Calculated properties

GaAlMo$_4$W$_2$ (space group P1, no. 1)
functional: r²SCAN
cell volume per atom: 15 Å³/atom

CS$_2$ (space group Pbcn, no. 60), external pressure of 6 GPa
functional: r2SCAN+D3(BJ)
remark: doubtful
average electron effective mass: 0.77 m0

Ni$_4$HfScSi$_2$ (space group Amm2, no. 38)
functional: r²SCAN
θ$_D$ from the mean sound velocity: 465.0 K

Mg2AlBiO6 (space group R3)
functional: GGA-PBEsol
average electron effective mass: 0.38 m0

CoCuSb3 (space group P63mc)
functional: r²SCAN
E$_f$: 0.1 eV/atom

Ti$_2$Zr$_2$Si$_3$GeTe$_4$ (space group C2, no. 5)
functional: OFR2
remark: doubtful: it includes the strain energy of another functional's geometry
total-energy difference E − E(ordered Fmm2): -2.474 meV atom⁻¹

WTiB$_2$ (space group Amm2, no. 38)
functional: r²SCAN
E$_f$: -0.8 eV/atom

Ta2W9Mo (space group P-3m1), -0.8% biaxial strain in the (11-20) plane
functional: r²SCAN
cell volume per atom: 16 Å³/atom

Co$_2$S$_3$ (space group R$\bar{3}$c, no. 167), lattice parameters set to Mn$_2$S$_3$ values
functional: PBEsol+DMFT
largest paramagnetic-state d-shell local moment at long times: 0.063 Bohr magnetons
largest instantaneous d-shell magnetic moment: 1.350 Bohr magnetons
quasiparticle mass enhancement: 1.248

Sr2ScRuO6 (space group P4/mmm), P4/mmm order with 67% unlike pairs
functional: HSE
computed electronic band gap: 0.0 eV

Mn$_2$GeIn (space group P4/mmm, no. 123)
functional: r²SCAN
density of electronic states g(E) within roughly 0.2 eV on either side of the Fermi level: 0.654 states/eV per atom
average v$_F$: 3.527 10⁵ m/s
spin polarisation of the electronic states near the Fermi level: -47.35 %
highest spin moment of any atom: 2.816 Bohr magnetons

La2ScGaO6 (space group C2/m)
functional: HSE
computed electronic band gap: 5.6 eV

Cs$_6$OSe$_2$ (space group P$\bar{3}$m1, no. 164), external pressure of 1 GPa
functional: RS-DDH
computed minimum direct energy gap: 3.588 eV

ordered Hg$_{0.6}$Zn$_{0.4}$S (space group I$\bar{4}$m2, no. 119)
functional: HSE
computed minimum direct energy gap: 1.255 eV
optical transition energy (median): 5.968 eV

NiPtTi$_2$Si$_2$ (space group R3m, no. 160), uniaxial [11$\bar{2}$0] strain of -1.2%
functional: SCAN+rVV10
computed electronic band gap: 1.0 eV

TiVSn2S8 (space group P-3m1)
functional: LDA (VWN)
density of electronic states g(E) within roughly 0.4 eV on either side of the Fermi level: 0.333 states/eV per atom
spin polarisation of the electronic states near the Fermi level: 53.64 %
highest spin moment of any atom: 1.090 Bohr magnetons

Ni$_8$CoFe$_2$ (space group C2/m, no. 12)
functional: EAM (force field)
lowest optical phonon frequency at Γ (imaginary shown as negative): 128.0 cm⁻¹

Hg2Mg3SSe4 (space group R3m), +2.4% uniaxial strain along [0001]
functional: r²SCAN
cell volume per atom: 27 Å³/atom

PbBi$_2$FeO$_6$ (space group R3, no. 146), R3-ordered, unlike-pair fraction 29%
functional: GGA-PBEsol
magnetic moment: 0.2 μ_B/atom

Sn$_2$CuSb$_3$ (space group Cm, no. 8), (001) plane strained biaxially by +1%, remaining dimensions unchanged
functional: r²SCAN
density of electronic states g(E) within roughly 0.4 eV on either side of the Fermi level: 0.203 states/eV per atom
strain energy: 2.141 meV atom⁻¹
average of the two in-plane principal stresses (tension taken as positive): 1.126 GPa

Hf$_3$WTi$_2$ (space group P4/mmm, no. 123)
functional: BEEF-vdW
E$_f$: 0.1 eV/atom

Zr$_2$La$_2$O$_7$ (space group C2/m, no. 12), +1.5% (001) biaxial strain
functional: HSE
longest O–X distance (X = first-shell neighbor): 2.032 angstrom
strain component in the direction normal to (001): -1.944 %

AlPtWRu (space group F$\bar{4}$3m, no. 216)
functional: WC
density of electronic states g(E) within roughly 0.2 eV on either side of the Fermi level: 1.139 states/eV per atom
average v$_F$: 2.139 10⁵ m/s

AuCd$_6$ (space group R$\bar{3}$, no. 148)
functional: r²SCAN
density of electronic states g(E) within roughly 0.2 eV on either side of the Fermi level: 0.260 states/eV per atom